SiOC(CF3)(CHC(CF3)(O))* on Cu(111) was studied in r2SCAN+rVV10//rev-vdW-DF2 (remark: the same calculation in rev-vdW-DF2 missed its lab check; some starts fell apart, so it may be short-lived), where its formation energy w.r.t. H2O(g), CH4(g), SiH4(g), HF(g) and H2(g) equals 9.58 eV.
Within HSE06, an O atom (bonded to 3 Hf at 2.02 to 2.66 Å; 5.3 Å into the amorphous HfO2 from the SiO2/HfO2 interface nearest the channel's upper face) in a stack of La-doped HfO2/SiO2/Si(001) (remark: one small model of the interface) is found to have a ground-state intrinsic atomic orbital (IAO) charge on the oxygen atom of -0.81 e.